First-principles data

## AgTa(PO4)2 (C2/m), Ta 4f core level, reference: tantalum, in space group 229
r2SCAN results
binding energy with respect to the top of the valence band: 25.90 eV
chemical shift of the core level: 4.30 eV
initial-state core-level shift: 2.27 eV
final-state relaxation component of ΔBE: 2.03 eV

## ZnInGaO4 (R3m), Zn 2p3/2 photoelectron line
HSE06 results
binding energy with respect to the top of the valence band: 1016.00 eV

## rhombohedral YOF (R-3m), O 1s core level, reference: IrO2, in space group 136
r2SCAN results
binding energy with respect to the top of the valence band: 527.36 eV
chemical shift of the core level: -2.64 eV
initial-state core-level shift: -4.53 eV
final-state relaxation component of ΔBE: 1.89 eV

## SrNb2V2O11 (Cm), Nb 3d5/2 core level
HSE06 results
binding energy with respect to the top of the valence band: 203.23 eV

## Gd2CuO4 (I4/mmm), Cu 2p3/2 photoelectron line
HSE06 results
binding energy with respect to the top of the valence band: 929.78 eV

## bixbyite Y2O3, Y 3d5/2 photoelectron line
HSE06 results
binding energy with respect to the top of the valence band: 152.83 eV

## perovskite YScO3, O 1s photoelectron line, reference: IrO2, in space group 136
r2SCAN results
binding energy with respect to the top of the valence band: 527.55 eV
chemical shift of the core level: -2.45 eV
initial-state core-level shift: -4.03 eV
final-state relaxation component of ΔBE: 1.58 eV

## gamma-TaON, Ta 4f7/2 photoelectron line
HSE06 results
binding energy with respect to the top of the valence band: 22.91 eV

## Pb4ZrTi3O12 (I4mm), O 1s core level
HSE06 results
binding energy with respect to the top of the valence band: 527.13 eV

## BaZr(BO3)2 (R-3), Zr 3d photoelectron line, reference: zirconium, in space group 194
r2SCAN results
binding energy with respect to the top of the valence band: 180.10 eV
chemical shift of the core level: 1.30 eV
initial-state core-level shift: -1.22 eV
final-state relaxation component of ΔBE: 2.52 eV

## kesterite Ag2ZnSiSe4, Ag 3d5/2 photoelectron line
HSE06 results
binding energy with respect to the top of the valence band: 365.01 eV

## α-SnSe, Se 3d5/2 photoelectron line
HSE06 results
binding energy with respect to the top of the valence band: 52.80 eV

## Ga3AlP4 (I-42m), Al 2p3/2 photoelectron line
HSE06 results
binding energy with respect to the top of the valence band: 72.48 eV

## Zn2SiO5 (Imm2), Zn 2p3/2 core level
HSE06 results
binding energy with respect to the top of the valence band: 1017.26 eV

## cubic BaTiO3 (Pm-3m), Ti 2p3/2 core level
HSE06 results
binding energy with respect to the top of the valence band: 455.55 eV

## MgGeP2 (I-42d), P 2p core level, reference: CoP, in space group 62
r2SCAN results
binding energy with respect to the top of the valence band: 127.57 eV
chemical shift of the core level: -1.93 eV
initial-state core-level shift: -2.46 eV
final-state relaxation component of ΔBE: 0.54 eV

## BaCaSn (Pnma), Ca 2p3/2 photoelectron line
HSE06 results
binding energy with respect to the top of the valence band: 345.18 eV

## tetragonal BaO2 (I4/mmm), Ba 3d core level, reference: barium, in space group 229
r2SCAN results
binding energy with respect to the top of the valence band: 779.10 eV
chemical shift of the core level: -1.40 eV
initial-state core-level shift: -3.47 eV
final-state relaxation component of ΔBE: 2.07 eV

## chalcopyrite CdGeP2 (I-42d), P 2p core level, reference: CoP, in space group 62
r2SCAN results
binding energy with respect to the top of the valence band: 128.08 eV
chemical shift of the core level: -1.42 eV
initial-state core-level shift: -1.75 eV
final-state relaxation component of ΔBE: 0.33 eV

## SrZrO3 (Pnma), Sr 3d5/2 photoelectron line
HSE06 results
binding energy with respect to the top of the valence band: 129.34 eV

## Bi2MgHfO6 (P21/c), O 1s photoelectron line
HSE06 results
binding energy with respect to the top of the valence band: 526.91 eV

## InAl3Sb4 (P-43m), Al 2p photoelectron line, reference: aluminium, in space group 225
r2SCAN results
binding energy with respect to the top of the valence band: 72.94 eV
chemical shift of the core level: 0.24 eV
initial-state core-level shift: -0.12 eV
final-state relaxation component of ΔBE: 0.36 eV

## AgCu2AsS4 (I-42m), Cu 2p core level, reference: copper, in space group 225
r2SCAN results
binding energy with respect to the top of the valence band: 932.33 eV
chemical shift of the core level: -0.37 eV
initial-state core-level shift: -1.04 eV
final-state relaxation component of ΔBE: 0.67 eV

## zinc-blende AlAs (F-43m), Al 2p photoelectron line, reference: aluminium, in space group 225
r2SCAN results
binding energy with respect to the top of the valence band: 72.66 eV
chemical shift of the core level: -0.04 eV
initial-state core-level shift: -0.69 eV
final-state relaxation component of ΔBE: 0.65 eV

## M-Nb2O5 (I4/mmm), Nb 3d core level, reference: niobium, in space group 229
r2SCAN results
binding energy with respect to the top of the valence band: 205.01 eV
chemical shift of the core level: 2.71 eV
initial-state core-level shift: 0.87 eV
final-state relaxation component of ΔBE: 1.85 eV

## Sr3W2O9 (C2/c), W 4f photoelectron line, reference: tungsten, in space group 229
r2SCAN results
binding energy with respect to the top of the valence band: 32.96 eV
chemical shift of the core level: 1.56 eV
initial-state core-level shift: -0.02 eV
final-state relaxation component of ΔBE: 1.58 eV

## CdZnTe2 (P-4m2), Cd 3d core level, reference: cadmium, in space group 194
r2SCAN results
binding energy with respect to the top of the valence band: 404.70 eV
chemical shift of the core level: -0.50 eV
initial-state core-level shift: -1.27 eV
final-state relaxation component of ΔBE: 0.77 eV

## LiNbO3-type ZnSnO3 (R3c), Sn 3d photoelectron line, reference: white tin, in space group 141
r2SCAN results
binding energy with respect to the top of the valence band: 484.52 eV
chemical shift of the core level: -0.38 eV
initial-state core-level shift: -2.12 eV
final-state relaxation component of ΔBE: 1.74 eV

## 15R-SiC, C 1s photoelectron line, reference: graphite, in space group 194
r2SCAN results
binding energy with respect to the top of the valence band: 281.57 eV
chemical shift of the core level: -2.83 eV
initial-state core-level shift: -2.67 eV
final-state relaxation component of ΔBE: -0.16 eV

## NiSb2O6 (P42/mnm), O 1s photoelectron line
HSE06 results
binding energy with respect to the top of the valence band: 527.34 eV

## rhombohedral perovskite LaGaO3, O 1s photoelectron line, reference: IrO2, in space group 136
r2SCAN results
binding energy with respect to the top of the valence band: 527.82 eV
chemical shift of the core level: -2.18 eV
initial-state core-level shift: -3.65 eV
final-state relaxation component of ΔBE: 1.47 eV

## scheelite-type BaWO4 (I41/a), W 4f photoelectron line, reference: tungsten, in space group 229
r2SCAN results
binding energy with respect to the top of the valence band: 32.24 eV
chemical shift of the core level: 0.84 eV
initial-state core-level shift: -1.29 eV
final-state relaxation component of ΔBE: 2.13 eV